When P incorporated on the Se sublattice in a sheet of TeSe$_2$ (1 in every 24 substituted) is calculated with N12, the work function is 4.95 eV.
We ran DFT-LDA on ordered Ga$_{0.5}$Al$_{0.5}$Sb$_{0.75}$P$_{0.25}$ (Pm) and found that its volume per atom is 26.2 Å³ per atom.
We ran PET-OMat-S (machine-learned potential) on Sr$_2$Ni$_2$As$_2$N (C2/m) and found that its volume per atom is 19.2 Å³ per atom.
When the GdRu$_2$B$_2$(001) surface (Fddd) (film thickness 7.3 Å) is calculated with HSE06 hybrid DFT, the magnetic moment per atom is 1.40 μB per atom.
We ran HSE06 hybrid DFT on the (100) surface of SrMgGaGe2 (I-4m2) (6.5 Å film) and found that its electronic DOS in a window of about ±0.2 eV centered on the Fermi energy is 0.341 states/eV per atom.
We ran r2SCAN meta-GGA on the ordered Cs$_{0.5}$Rb$_{0.5}$CdP(11-20) surface (P-3m1) (film thickness 8.8 Å) and found that its specific surface energy is 0.42 J/m².
We ran r2SCAN meta-GGA on the (010) surface of FeAuSb4 (P21/c) (9.6 Å film) and found that its electronic DOS in a window of about ±0.2 eV centered on the Fermi energy is 0.348 states/eV per atom.
We ran PBEsol+DMFT on MgScCrS$_4$ (Imma) and found that its largest long-lived d-shell local moment in the paramagnetic state is 3.140 μ_B and its maximum instantaneous local moment of a d shell is 3.341 μ_B.
We ran DD-r²SCANH on a neutral vanadium-on-Nb antisite in NbVO$_5$ (C2) (supercell of 28 atoms) and found that its calculated widest band gap in the vicinity of the Fermi level is 3.361 eV and its calculated highest occupied to lowest unoccupied eigenvalue gap is 3.361 eV.
When the (110) surface of LiCaCoH6 (F-43m) (4.7 Å film) is calculated with PBEsol+DMFT, the calculated E$_g$ is 2.40 eV.
When Na incorporated on the Sr sublattice in SrHgSn (Cmc2$_1$) (1 in every 8 substituted) is calculated with r2SCAN meta-GGA, the unit-cell parameter a is 4.932 Å, the lattice parameter b is 8.536 Å, the length of lattice vector c is 8.198 Å, the doped-site bond distance d$_{avg}$, averaged over the 14 nearest neighbours is 3.564 Å and the ΔV$_{atom}$/V$_{atom}$ is -1.925 %.
When Sn substituting for Ga in GaB4P5 (R3m) (1 in 4) is calculated with PET-MAD-S 1.6 (machine-learned potential), the ΔE$_{sub}$ is 1.96 eV.
When Ir5Al6 (Immm) is calculated with r2SCAN meta-GGA, the electronic DOS in a window of about ±0.4 eV centered on the Fermi energy is 0.241 states/eV per atom.
We ran r²SCAN+SOC on a neutral Ti vacancy defect in TiNb$_2$ (I4/mmm) (in the niobium-rich limit, using a cell of 27 atoms) (remark: doubtful: it includes the strain energy of another functional's geometry) and found that its E$_{form}$ is 2.36 eV.
We ran r2SCAN meta-GGA on La incorporated on the Y sublattice in Mg$_3$Y$_3$PdGa$_2$ (P31m) (1 in every 9 substituted) and found that its electronic DOS in a window of about ±0.4 eV centered on the Fermi energy is 0.673 states/eV per atom.
We ran DFT (PBEsol) on Pt incorporated on the vanadium sublattice in VIr$_3$ (Pm-3m) (1 in every 8 substituted) and found that its ΔE$_{sub}$ is 2.47 eV.